Computed values

1. TaWMo (P3m1, trigonal): DFT-PBE volume 16.6 A^3/atom
2. HfSnS4, (110) film, about 8 Å thick ({100} on the underlying cubic axes): DFT-PBEsol EA 5.29 eV
3. TaWN2 (P3m1, trigonal), neutral vacant nitrogen site (next to 4 W), biaxially strained by +0.8% in the (0001) plane, cell of 32 atoms: DFT-PBE DOS within ~0.4 eV of E_F 0.420 states/eV per atom
4. Y2VPO8 (I-4m2): DFT-r2SCAN volume 12.7 A^3/atom